DFT results

* polar orthorhombic (Pca21) Hf0.5Zr0.5O2 with Lu on 12.5% of the cation sites and Ta on 12.5% of the cation sites, stress-free, one quasi-random Hf12Zr12Lu4Ta4O64 cell: r2SCAN+rVV10 Ta effective coordination number 6.5, average length of bonds to Ta 2.041 Å, O effective coordination number 3.3, average length of bonds to O 2.129 Å
* CH$_3$NH* → CH$_2$NH* + H* on the Si-terminated NbSi$_2$(10$\bar{1}$2) surface: rev-vdW-DF2 (remark: not checked against measurements) energy of reaction with all species adsorbed separately 0.46 eV
* 4H-SiC [P63mc], F on C's site next to P on C's site, in its lowest form at each charge: r2SCAN meta-GGA (remark: not checked against measurements) lowest diagonal component of the elastic dipole tensor in its principal axes, for charge state +1 and a Fermi level at the valence band edge (positive if it swells the crystal) 6.4 eV, median eigenvalue of P$_{ij}$ for q = +1 and E$_F$ = E$_v$ (positive = lattice expansion) 26.4 eV, highest elastic dipole principal value for the defect with charge +1, Fermi level at the top of the valence band (expansion positive) 39.5 eV
* clean W(110) vs. amorphous SiO$_2$ with 4.1 OH/nm², initial uptake of (cyclopentadienyl)tris(dimethylamido)hafnium after the inhibitor N,N-dimethylaniline (100 Pa; a full layer wherever it stays), precursor at 10 Pa: transition-state theory on rev-vdW-DF2//r2SCAN+rVV10 (no better than guessing on published processes) (remark: this method missed its lab check on sticking probabilities; first steps on ideal surfaces, not a film's selectivity; one patch of a glass that a learned potential made; the slab has a lower form; this approach missed its lab check on selectivity; uptake on W(110) is rough) log10 of the relative uptake rate on W(110) versus SiO$_2$ at 150 °C -20.3, log10 of the relative uptake rate on W(110) versus SiO$_2$ at 250 °C -18.5, log10 of the relative uptake rate on W(110) versus SiO$_2$ at 350 °C -17.3
* Y(OH)$_2$(H$_2$O)-OSi(OH)$_3$(aq), before any attack on the bond shown by the dash: ωB97M-V/SMD//B3LYP-D4 WBI of the Y–O bond to the leaving group 0.63, central Y atomic charge (IAO) 1.64 e, leaving O atom charge (IAO) -1.03 e, orbital energy of the HOMO -10.566 eV, lowest unoccupied molecular orbital (LUMO) energy (state may be diffuse) 0.450 eV
* a-HfO$_2$ with a surface OH coverage of 6.7 per nm², reaction HfCl4 → HfCl3* + Cl* at a full inhibitor layer of butylamine (bound by BuNH2 + OH* → C4H10N* + H2O; 4.2 per nm²), less one molecule per cell,, 1.19 nm² cell: ωB97M-V//r2SCAN+rVV10 (remark: not checked against measurements; an unconfirmed saddle; one patch of a glass that a learned potential made) TS energy relative to separated reactants -2.05 eV, barrier height measured from the adsorbed state 0.20 eV, ΔE‡ shift of the TS level by the inhibitor (inhibited − uninhibited, best site on each) 0.49 eV
* CH$_4$/Ru(10$\bar{1}$1): optB88-vdW//rev-vdW-DF2 (remark: the same calculation in rev-vdW-DF2 missed its lab check on binding energies) harmonic ΔG$_{ads}$ at 200 °C, 10 Pa 0.65 eV, harmonic ΔG$_{ads}$ at 300 °C, 10 Pa 0.81 eV, harmonic ΔG$_{ads}$ at 400 °C, 10 Pa 0.98 eV
* substitutional Cl at the O site in a-InGaZnO with In:Ga:Zn = 2:1:1, at an O site originally bonded to In at 2.02 Å, In at 2.06 Å, In at 2.12 Å, Fermi level at the conduction band minimum, against ½Cl2 and ½O2: HSE06 hybrid DFT (remark: a learned potential made the glass; not checked against measurements; one site in one model) defect formation energy, q = +1 1.84 eV
* gaseous P(CF3)3: PBE0-D3(BJ) dipole moment of the molecule, μ 0.83 D, HOMO energy, E$_{HOMO}$ -9.24 eV, calculated E$_{gap}$ (HOMO-LUMO) 8.10 eV, zero-point vibrational energy 117.5 kJ mol⁻¹, S°(298 K) 458 J/(mol K), harmonic vibrational frequency of the most intense IR band 1207 cm⁻¹
* NO/Mo(110): detailed balance with unit sticking on RPBE//rev-vdW-DF2 (remark: the same calculation in rev-vdW-DF2 missed its lab check on binding energies) lg(k$_{des}$/s⁻¹) at T = 200 °C -14.3, lg(k$_{des}$/s⁻¹) at T = 300 °C -8.9, lg(k$_{des}$/s⁻¹) at T = 400 °C -5.1
* gas-phase dissociative electron attachment e⁻ + InH3(NCMe) → InH2(NCMe) + H⁻, NCMe: acetonitrile: ωB97M-V//ωB97X-D3(BJ) (remark: not checked against measurements) thermodynamic energy threshold E$_{thr}$ at 0 K 2.41 eV
* TaN(001)/a-Al$_2$O$_3$/TaN(001) MIM structure with 4.8 added oxygen atoms per nm², Al atom (bonded to 4 O at 1.85 to 1.99 Å; 1.6 Å from the defect's centre; 3.1 Å into the amorphous Al2O3 from the electrode's outer plane) at an O vacancy (2.0 Å into the amorphous Al2O3 from the electrode's outer plane) in a stack: r2SCAN ΔSCF (remark: atoms' shifts narrowly missed their lab check; one small model of the interface; the stack has a lower, rebuilt form; a lower structure may be missing; the frozen core made Al's shifts 12% off in test molecules) Al 2p CLS vs. the same atom with the defect absent -1.23 eV
* amorphous AlOF, reaction Al* + 3 F* + 2 Sn(acac)2(g) → Al vacancy + AlF(acac)2(g) + 2 SnF(acac)(g) at a top Al atom (originally bonded to 4 F and 2 O), in a rebuilt form of the surface, 1.39 nm² cell: ωB97M-V//r2SCAN+rVV10 (remark: r2SCAN+rVV10 missed its lab check on which materials etch; one site of one small amorphous model) overall reaction energy per atom removed 3.92 eV
* Al3Zr [I4/mmm], off-center Ni on Zr's site, D023 structure: RPBE (remark: not checked against measurements) E$_f$ − E$_f$,min for Ni sites, Al-rich limit bounded by zero native defect formation energy 0.00 eV, E$_f$ − E$_f$,min for Ni sites, Zr-rich limit bounded by zero native defect formation energy 2.50 eV, formation energy relative to the most stable Ni site, at the midpoint of the chemical potential range 0.87 eV
* zircon-type hafnium silicate, complex formed by hydrogen at an interstitial site and an oxygen vacancy, charge -3, C1 symmetry: RPBE at r2SCAN's lattice H–Si bond length at the defect 1.729 Å
* elementary step *Al(N(CH$_3$)$_2$)2 → *Al(N(CH$_3$)$_2$) + *N(CH$_3$)$_2$ over the Al–Sc-terminated Al$_3$Sc (111) facet: r2SCAN+rVV10//rev-vdW-DF2 (remark: the same calculation in rev-vdW-DF2 missed its lab check) E$_a$ from the adsorbed reactant 0.77 eV
* Ir (iridium) [No. 225], Ti substituting for Ir at the unstable stacking fault for 1/6[11$\bar{2}$] slip on (111): RPBE on r2SCAN geometries (remark: not checked against measurements) ΔE$_{seg}$ (site adjacent to the fault plane, nearest position, negative = segregation favored) 0.010 eV, segregation energy at the lowest-energy site near the fault (negative = bound) -0.148 eV
* zinc blende indium phosphide [No. 216], iridium-on-indium substitution, in the growth that favours it most, with chemical potentials relative to the elements of -1.09 eV for Ir and -0.02 eV for In: r2SCAN+rVV10 with HSE06 band edges (remark: not checked against measurements) E$_{form}$ (E$_F$ at midgap) 3.08 eV
* gaseous Mo(CO)(PF3), name: carbonyl(trifluorophosphine)molybdenum: B2GP-PLYP-D3(BJ)//ωB97X-D3(BJ) (remark: not checked against measurements; a ground state's spin is unsure) vertical ionization energy 7.77 eV, adiabatic ionization potential 7.07 eV, vertical electron affinity EA_v 1.21 eV, EA_ad 1.61 eV
* silicon dangling bond with three silicon neighbors after fluorine addition, close to the interface of SiO$_2$ with Si(001), 0.8 Å into the Si from interface 2: HISS (remark: one site in one model; the site was built around H, so may be tight; a lower structure may be missing; not checked against measurements) reaction energy ΔE for passivation with a reservoir of F$_2$ molecules (Fermi level in the middle of the silicon band gap, negative when exothermic) -5.02 eV, ΔE$_{pass}$ (from HF, 1/2 H$_2$ released, E$_F$ at Si midgap, negative if exothermic) -1.97 eV
* InGaZnO4 [P2/m], N on O's site, with its cations ordered, on the O site with 3 In + 1 Zn neighbours at a mean 2.12 Å, net spin 0 μB at charge +5 and 1 μB at charge +4: HSE06 hybrid DFT (remark: it has rearranged away from the named sites; an unsure charge correction) (4+/5+) level relative to the valence band maximum 0.21 eV, (4+/5+) level's depth below the conduction band minimum 2.81 eV
* clean (001) surface of C54-TiSi$_2$, reaction BuPO3H2 → O2P(OH)Bu* + H* (by O-H scission; BuPO3H2 = butylphosphonic acid), 1.57 nm² cell: r2SCAN+rVV10 (remark: this method missed its lab check on barriers; the slab has a lower form) barrier height measured from the adsorbed state 0.52 eV, TS energy relative to separated reactants -1.91 eV
* interstitial O in a stack of orthorhombic Hf0.5Zr0.5O2 between TiN(111) electrodes with 5.6 more O per nm², 5.5 Å from the electrode's outer plane at interface 1, in the orthorhombic Hf0.5Zr0.5O2, 6.3×10¹³ per cm²: HSE06 hybrid DFT (remark: one site in one model; run without spin) charge state of the defect when the electrode sets the Fermi level -2 e, ΔN$_{Bader}$ of the electrode due to the defect (positive for electrons gained) -0.89, shortest bond distance from the O atom, to a neighboring Zr 2.07 Å, q$_B$(O), the net Bader charge -1.31 e
* gas-phase dissociative ionization e⁻ + W(NtBu)2(NMe2) → W(NtBu)(NMe2) + NtBu⁺ (rearranged) + 2 e⁻: r2SCAN-D4//ωB97X-D3(BJ) (remark: not checked against measurements; a ground state's spin is unsure) thermodynamic energy threshold E$_{thr}$ at 0 K 11.63 eV